We ran r2SCAN+rVV10 on the reaction Sr-O + HCl → Sr-Cl + H-O of one molecule with one Sr-O bond in vitreous SrTiO3 (at one 2.48 Å bond picked for a low transition state, with the attacked Sr bonded to 7 O, and the leaving O to 1 Ti and 3 Sr at angles of 96°, 98° and 156° to the bond, in the product) (remark: a learned potential made the glass; other bonds change too; the molecule falls apart with no barrier; the attacked bond doesn't fully break) and found that its Sr···O separation of the attacked centre and the leaving atom is 2.63 Å, its d(Sr–Cl) between the attacked atom and the Cl from the molecule is 3.31 Å, its distance between the attacking molecule's chlorine and the transferring hydrogen is 3.23 Å and its distance between the leaving-group oxygen and the transferring hydrogen is 1.01 Å.